mTASK run on tetragonal Au1 Li2 P1 Se4 [I-42m] finished: hole effective mass mh* harmonically averaged over directions = 1.103 m_0
PBEsol run on trigonal Ba1 Ge2 Sr1 Zn2 [P-3m1] finished: bulk modulus = 49 GPa
HSE06 run on trigonal Hg1 Se1 Sn1 [P3m1] finished: lowest ω_opt(Γ) (< 0 if imaginary) = 50.90 cm⁻¹
PET-OMat-S (machine-learned potential) run on monoclinic Ge2 Pb1 Te3 [Cm] finished: G_VRH = 16.01 GPa, modulus of elasticity (Hill average) = 40.56 GPa, Poisson's ratio νH in the Hill approximation = 0.267, longitudinal wave speed cL in a polycrystal = 2.786 km s⁻¹, polycrystalline transverse sound velocity = 1.571 km s⁻¹, Debye temperature (elastic) = 165.0 K
r2SCAN run on monoclinic Ca2 Cu4 S1 Se3 [Cm] finished: atomic volume = 19 Å^3/atom
GFN1-xTB (tight binding) run on rhombohedral ordered Sn0.25Si0.75 [R3m] finished: lowest ω_opt(Γ) (< 0 if imaginary) = 31.60 cm⁻¹
r2SCAN run on LiAgGeO3 [P212121] finished: enthalpy of formation = -1.5 eV per atom
PBEsol run on IrPdNi2Si2 [P4mm] finished: enthalpy of formation = -0.7 eV per atom